[v2-sregTM] GaCu2ScO4 (No. 164): calculated lowest direct band-gap energy E_dir = 1.809 eV
[MS2] CuKSe (No. 187): calculated lowest direct band-gap energy E_dir = 0.390 eV